Calculated properties

## gas-phase transition state leading from PtCl2(CO) and H2 to the oxidative-addition product PtH2Cl2(CO), singlet PES, step 2/2
ωB97X-D3(BJ) results
imaginary frequency ν‡ (absolute value): 573 cm-1
q_Hirshfeld (first reactant fragment): -0.09 e